Calculations on TaNb3As4Se4 in C2 with DFT-HSE06 yield a density of states N(E) averaged over approximately E_F ± 0.4 eV of 0.365 states/eV per atom.
Calculations on a (10-11) slab of uranium bismuth oxide UBi2O6 in P-3m1, trigonal (9.5 Å film) with DFT-HSE06 yield a VBM depth below vacuum of 6.4 eV.
Calculations on GaAl3B4CN7 in P1, triclinic (close pair) with DFT-HSE06 (remark: doubtful: it includes the strain energy of another functional's geometry) yield an energy change ΔE on forming the pair from isolated defects of -4.313 eV.
With HISS, we obtain for a neutral Zr vacancy in Mg3ZrIr4 intermetallic in P4/mmm, tetragonal (32-atom cell) a density of states N(E) averaged over approximately E_F ± 0.4 eV of 0.311 states/eV per atom.
With DFT-HSE06, we obtain for the (100) surface of Ag4Cu3 in I4mm (5.6 Å film) (remark: doubtful: the cells may differ in a second way, such as a distortion that only some of them made, so their differences needn't come from the stated change) an electron work function of 4.3 eV.
Calculations on a (010) slab of BaAg5Zn2 intermetallic in Immm, orthorhombic (3.8 Å film) with DFT-PBEsol (remark: doubtful) yield an electron work function of 4.0 eV.
Calculations on the (100) surface of Ag2GeO3 in Cmc21 (14.5 Å film) with DFT-PBEsol yield a VBM depth below vacuum of 5.6 eV.
Calculations on a neutral N vacancy in ZrTiN in C2/m (36-atom cell, from the pure elements) with PET-MAD-S 1.6 (machine-learned potential) yield a defect formation energy of 4.4 eV.
Calculations on a 2D sheet of HfZr2S3Se3 in R3, rhombohedral (2 layers) with HISS+SOC yield a calculated energy gap of 1.6 eV.
With DFT-r2SCAN, we obtain for the (11-20) surface of MgNi4P2 in R-3m (9.4 Å film) a γ_surf of 1.5 J/m².
With MS-PBEl, we obtain for Pt2Se3Te in C2/m (remark: doubtful: it includes the strain energy of another functional's geometry) a formation energy of -0.3 eV/atom.
With DFT (LDA), we obtain for the NaSO2Br(010) surface in P2_1/m, monoclinic (5.5 Å film) a VBM depth below vacuum of 6.6 eV.
Calculations on the tantalum tin platinum selenide TaSnPt2Se8 in Pm, monoclinic with rVV10 yield a cell volume per atom of 24 Å3/atom.
With AM05, we obtain for a neutral Sn vacancy in Au2Cu2Sn intermetallic in P4/mbm, tetragonal (30-atom cell) a density of states N(E) averaged over approximately E_F ± 0.4 eV of 0.291 states/eV per atom.
With DFT-r2SCAN, we obtain for CaLa3Rh4Sn8 intermetallic in Cm, monoclinic a density ρ of 8.037 g/cc, a mean NN distance of 2.825 Å, a lattice constant a of 8.851 Å, a unit-cell edge length b of 14.92 Å, a unit-cell edge length c of 6.107 Å and a β (conventional cell) of 111.3 degrees.
With DFT-HSE06, we obtain for a substitutional Sb impurity at the Sn site in SrSnGeO5 in C2/c, monoclinic (1 in 4) an energy of substitution of 2.4 eV.
Calculations on a (110) slab of ScAgZnAl intermetallic in F-43m, cubic (4.5 Å film) with optPBE-vdW yield a calculated energy gap of 0.0 eV.
With OFR2, we obtain for a neutral Au vacancy (site 1 of 3) in PtAu3 intermetallic in Pmm2, orthorhombic (32-atom cell, Pt-rich) (remark: doubtful: it includes the strain energy of another functional's geometry) a defect formation energy of 0.6 eV.
Calculations on ordered Sn2HgSe0.5STe1.5 in Pm, monoclinic with SCAN+rVV10 (remark: doubtful: it includes the strain energy of another functional's geometry) yield an energy of mixing ΔE_mix (reference states: Sn4Hg2S3Te3 and Sn4Hg2Se3Te3, both in space group Pm) of 2.242 meV per atom.
With r2SCAN+SOC, we obtain for a (001) slab of barium iridium phosphide BaIrP in Cmce, orthorhombic (7.7 Å film) an electron affinity χ of 3.8 eV.
Calculations on TaWS3Se in Pm, monoclinic with rVV10 yield a calculated energy gap of 0.0 eV.
With MEAM (force field), we obtain for a (010) slab of Ag5Cu intermetallic in Amm2, orthorhombic (4.2 Å film) a γ_surf of 0.9 J/m².
With HSEsol, we obtain for a (101) slab of W4Rh5Zn intermetallic in P4/mmm, tetragonal (5.4 Å film) a density of states N(E) averaged over approximately E_F ± 0.2 eV of 0.707 states/eV per atom.
With DFT (LDA), we obtain for YSc2Hf3CN5 in Cm, monoclinic (remark: doubtful: it includes the strain energy of another functional's geometry) an energy of mixing ΔE_mix (reference states: YSc2Hf3N6 and YSc2Hf3C6, both in space group C2/m) of -54.05 meV per atom.
Calculations on the (100) surface of AgGa2AsSe2 in I-4m2 (8.0 Å film) with HSE12 yield an electron affinity χ of 4.3 eV.
Calculations on a (010) slab of rubidium palladium platinum oxide Rb2PdPtO4 in Amm2, orthorhombic (7.3 Å film) with DFT-r2SCAN yield an electron work function of 3.7 eV.
With DFT (LDA), we obtain for the (100) surface of SrCo2Ga2 in I4/mmm (8.3 Å film) (remark: doubtful) a density of states N(E) averaged over approximately E_F ± 0.2 eV of 1.192 states/eV per atom and a DOS spin polarization near E_F of -35.48 %.
With DFT-PBEsol, we obtain for a substitutional In impurity at the Au site in AuAg3 intermetallic in I4/mmm, tetragonal (1 in 8) a density of states N(E) averaged over approximately E_F ± 0.4 eV of 0.269 states/eV per atom.
Calculations on WSnS3Se in Imm2 with DFT-PBEsol (remark: without LO-TO splitting) yield a highest Γ-point phonon frequency of 394 cm⁻¹.
Calculations on a (11-20) slab of Zr2Ni3Sn2 intermetallic in R3m, rhombohedral (4.3 Å film) with HISS (remark: doubtful: it includes the strain energy of another functional's geometry) yield a γ_surf of 1.9 J/m².
With DFT-r2SCAN, we obtain for a neutral Zn vacancy in Sc5Pd4Zn intermetallic in P4/mmm, tetragonal (40-atom cell) a density of states N(E) averaged over approximately E_F ± 0.4 eV of 0.681 states/eV per atom.
Calculations on a substitutional Cd impurity at the Al site (12-fold site) in YRhAl5 intermetallic in P4/mmm, tetragonal (5% Cd) with DFT-HSE06 yield a density of states N(E) averaged over approximately E_F ± 0.4 eV of 0.217 states/eV per atom.